Calculations on the ligand-exchange reaction Si(CH3)3(N(CH3)2) + Si2H6 → SiH(CH3)2(N(CH3)2) + CH3SiH2SiH3 in the gas phase with transition-state theory with Eckart tunneling on PBE0-D3(BJ)//ωB97X-D3(BJ) (remark: not checked against measurements) yield a log10 k at 100 °C (high-pressure limit, k in cm³ molecule⁻¹ s⁻¹) of -52.4, a log10 k at 200 °C (high-pressure limit, k in cm³ molecule⁻¹ s⁻¹) of -44.7, a log10 k at 300 °C (high-pressure limit, k in cm³ molecule⁻¹ s⁻¹) of -39.6 and a log10 k at 400 °C (high-pressure limit, k in cm³ molecule⁻¹ s⁻¹) of -36.1. With transition-state theory with Eckart tunneling on r2SCAN-D4//ωB97X-D3(BJ), we obtain for the gas-phase reaction HfCl4 + HOSiH2OSiH2OH → Hf(OSiH2OSiH2OH)Cl3 + HCl (path: direct proton transfer from the second OH; second reactant: a molecular model of a pair of neighbouring silanols; surface modeled: silica) (remark: not checked against measurements; overstated, as the saddle lies below the reactants) a log10 k at 100 °C (high-pressure limit, k in cm³ molecule⁻¹ s⁻¹) of -9.6, a log10 k at 200 °C (high-pressure limit, k in cm³ molecule⁻¹ s⁻¹) of -9.8, a log10 k at 300 °C (high-pressure limit, k in cm³ molecule⁻¹ s⁻¹) of -10.6 and a log10 k at 400 °C (high-pressure limit, k in cm³ molecule⁻¹ s⁻¹) of -11.3.